Simulation summary

Calculations on crystalline Nb4F20 (molecular crystal, space group C2/m, 1 formula unit per primitive cell) with rev-vdW-DF2 yield an average length of the Nb–F bonds of 1.935 Å, a minimum intermolecular F–F distance of 2.67 Å and a closest approach of niobium and fluorine atoms in different molecules of 3.45 Å.